According to ωB97X-D3(BJ), ScBr₃ + HI → ScBr₂I + HBr (gas-phase protonolysis) has an internuclear separation of the reacting Sc–Br bond in the first reactant of 2.41 angstrom, a Mayer bond index for the Sc-Br bond that reacts in the first reactant of 1.12, a Hirshfeld partial charge on the Sc atom of the first reactant of 0.59 e, a d(H–I) of the reacting bond in the second reactant of 1.61 angstrom and a Mayer bond order in reactant 2 of the H–I bond involved in the reaction of 0.99.